Calculated properties

amorphous InGaZnO4 with a surface OH density of 6.9 nm⁻², Ga atom (in CH4GaO; bonded to C and O, and to 2 O of the surface) of the adsorbed product of the step O-GaMe2* + H2O → O-GaMe(OH)* + CH4 (earlier: GaMe3 binds at O-H and loses Me as CH4), at a coverage of 0.86/nm² by r2SCAN+rVV10 (remark: one small patch, and a learned potential made the glass; the surface is metastable, as it has a lower form; the product may have lower forms) -> interatomic distance between bonded Ga and C atoms 1.93 Å, interatomic distance between bonded Ga and O atoms 1.99 Å, closest Ga–O contact distance to the surface 1.84 Å, longest adsorbate–surface Ga–O bond 1.87 Å, perpendicular height above the outermost heavy atom of the adsorbate-free substrate 0.8 Å
bare (0001)-oriented ruthenium surface, Ga atom (in C2H5Ga; bonded to C, and to 3 Ru of the surface) of reacted GaEt3 (split into C2H5Ga (on Ru) and 2 × C2H5 (on Ru)), at a coverage of 0.99/nm² by r2SCAN+rVV10 (remark: other products may be lower) -> interatomic distance between bonded Ga and C atoms 1.97 Å, closest Ga–Ru contact distance to the surface 2.50 Å, longest adsorbate–surface Ga–Ru bond 2.58 Å, perpendicular height above the outermost heavy atom of the adsorbate-free substrate 2.0 Å